Simulation summary

## bare Mo(110) facet, reaction OH* → O* + H* (ligand's decomposition on a metal; following H2O → OH* + H), A = 1.12 nm² per surface cell
RPBE//r2SCAN+rVV10 results
remark: not checked against measurements
energy change of the reaction: -1.04 eV
energy of reaction to the product, lowest-energy site found: -1.10 eV

## Ar + Pd system (two neutral atoms in free space), spin treatment: unrestricted, state: lowest found
scalar-relativistic r2SCAN results
excess of α over β electrons at an interatomic distance of 0.6 Å: 0.00
excess of α over β electrons at an interatomic distance of 0.7 Å: 0.00
excess of α over β electrons at an interatomic distance of 0.8 Å: 0.00
excess of α over β electrons at an interatomic distance of 0.9 Å: 0.00
excess of α over β electrons at an interatomic distance of 1 Å: 0.00
excess of α over β electrons at an interatomic distance of 1.1 Å: 0.00

## Be + Pd system (two neutral atoms in free space), ΔE = E_pair − ΣE_atom, lowest electronic state identified
scalar-relativistic ωB97M-V results
remark: not checked against measurements
pair potential V(r) at r = 0.9 Å: 49.37 eV
pair potential V(r) at r = 1 Å: 28.85 eV
pair potential V(r) at r = 1.1 Å: 16.60 eV
pair potential V(r) at r = 1.2 Å: 9.198 eV
pair potential V(r) at r = 1.3 Å: 4.655 eV
pair potential V(r) at r = 1.4 Å: 1.830 eV

## the gas-phase dissociative ionization e⁻ + NbF2Cl → NbFCl⁺ + F + 2 e⁻
CCSD(T)//ωB97X-D3(BJ) results
remark: not checked against measurements
thermochemical threshold at 0 K: 14.04 eV

## HCOOH on the bare (110) surface of rutile TiO2, adsorbed without dissociation, 0.87/nm²
r2SCAN+rVV10 results
remark: depends on the slab's thickness; at best metastable, as a reacted form is lower in r2SCAN+rVV10
E_slab+ads − E_slab − E_ads,free: -1.46 eV

## (0001) surface of β-Si3N4 with 6.0 OH and 6.0 NH groups per square nanometre, reaction O-[C4H12NSi]* + HfCl4 → O-HfCl3* + [C4H12NSi]Cl at a full inhibitor layer of bis(dimethylamino)dimethylsilane (bound by SiMe2(NMe2)2 + H* → SiC4H12N* + C2H7N; 2.0 per nm²), less one molecule per cell,, cell footprint 1.50 nm², gas pressure set to 10 Pa
transition-state theory on rev-vdW-DF2//r2SCAN+rVV10 results
remark: not checked against measurements; the slab has a lower form; with estimated vibrations
log10(r_net / s⁻¹) per site at 150 °C, competing reactions neglected: -29.8
log10(r_net / s⁻¹) per site at 250 °C, competing reactions neglected: -22.1
log10(r_net / s⁻¹) per site at 350 °C, competing reactions neglected: -18.5

## initially unpassivated aluminum (110) surface with oxygen adsorbed to an areal density of 4.4 atoms/nm², removal of one surface atom as Al(g), surface area of 0.90 nm² per cell
r2SCAN+rVV10 results
remark: not checked against measurements; a rebuilt layer, which a real surface needn't reach; an upper bound
ΔE_removal at the most favorable site found, with any ligands drawn from the surface: 4.01 eV

## HfO2(-111) in P21/c, baddeleyite structure, axes a < b < c, β = 100°, 15.7 Å slab, relaxed in the 1×1 cell, cut between atomic planes 0.67 Å apart, with O outermost on both sides, for the O atom 0.55 Å below the outermost atom
DFT-r2SCAN results
outward displacement from the ideal bulk position: 0.02 angstrom
in-plane displacement from the bulk position: 0.18 angstrom
Bader effective charge Q: -1.36 e
minimum O-Hf distance: 2.109 angstrom